formula & space group & theory & result \\
\hline
ScPoAt & Pmmn, orthorhombic & r2SCAN+rVV10 & EFG V$_{zz}$ (Sc) 1.61 ×10²¹ V/m²; EFG asymmetry (Sc) 0.46; unsigned quadrupole coupling constant (QCC) of Sc 8.56 MHz; highest nuclear quadrupole resonance frequency of scandium 1.79 MHz; EFG V$_{zz}$ (Po) 9.58 ×10²¹ V/m²; EFG asymmetry (Po) 0.19 \\
NaNb$_{4}$(PO$_{4}$)$_{6}$ & R$\bar{3}$, rhombohedral & r2SCAN meta-GGA & EFG V$_{zz}$ (Na) -0.80 ×10²¹ V/m²; EFG asymmetry (Na) 0.07; unsigned quadrupole coupling constant (QCC) of Na 2.02 MHz; highest nuclear quadrupole resonance frequency of sodium 1.01 MHz; EFG V$_{zz}$ (P) 1.25 ×10²¹ V/m²; EFG asymmetry (P) 0.20 \\
Ti$_{8}$NiSn$_{2}$ & Cm, monoclinic & r2SCAN meta-GGA & EFG V$_{zz}$ (Ni) 8.65 ×10²¹ V/m²; EFG asymmetry (Ni) 0.29; unsigned quadrupole coupling constant (QCC) of Ni 33.9 MHz; highest nuclear quadrupole resonance frequency of nickel 17.2 MHz \\
Ba$_{6}$PtAgIn & P312, trigonal & r2SCAN meta-GGA & EFG V$_{zz}$ (Ba) -8.19 ×10²¹ V/m²; EFG asymmetry (Ba) 0.99; unsigned quadrupole coupling constant (QCC) of Ba 46.8 MHz; highest nuclear quadrupole resonance frequency of barium 27.0 MHz; EFG V$_{zz}$ (Ag) -1.14 ×10²¹ V/m²; EFG asymmetry (Ag) 0.00 \\
PtGeSe & P21/c & r2SCAN meta-GGA & EFG V$_{zz}$ (Ge) 13.1 ×10²¹ V/m²; EFG asymmetry (Ge) 0.23; unsigned quadrupole coupling constant (QCC) of Ge 62.2 MHz; highest nuclear quadrupole resonance frequency of germanium 10.3 MHz; EFG V$_{zz}$ (Se) -6.82 ×10²¹ V/m²; EFG asymmetry (Se) 0.33 \\
ScTeSe$_{4}$ & C2/m, monoclinic & r2SCAN+rVV10 & EFG V$_{zz}$ (Sc) 0.97 ×10²¹ V/m²; EFG asymmetry (Sc) 0.74; unsigned quadrupole coupling constant (QCC) of Sc 5.15 MHz; highest nuclear quadrupole resonance frequency of scandium 1.04 MHz; EFG V$_{zz}$ (Te) 4.89 ×10²¹ V/m²; EFG asymmetry (Te) 0.13 \\
Ag$_{8}$Ga$_{2}$Sn & Imm2, orthorhombic & r2SCAN meta-GGA & EFG V$_{zz}$ (Ga) 4.82 ×10²¹ V/m²; EFG asymmetry (Ga) 0.41; unsigned quadrupole coupling constant (QCC) of Ga 19.9 MHz; highest nuclear quadrupole resonance frequency of gallium 10.2 MHz; EFG V$_{zz}$ (Sn) 2.82 ×10²¹ V/m²; EFG asymmetry (Sn) 0.58 \\
Cs$_{2}$NpI$_{2}$Br$_{4}$ & I4/mmm, tetragonal & r2SCAN+U & EFG V$_{zz}$ (Cs) 1.15 ×10²¹ V/m²; EFG asymmetry (Cs) 0.00; unsigned quadrupole coupling constant (QCC) of Cs 0.095 MHz; highest nuclear quadrupole resonance frequency of cesium 0.020 MHz; EFG V$_{zz}$ (I) 14.1 ×10²¹ V/m²; EFG asymmetry (I) 0.00 \\